formula, space group, theory, volume magnetization μ0M [T], spin polarization at the Fermi level [%]
Co4RhIr, F-43m, r2SCAN, 1.56, -63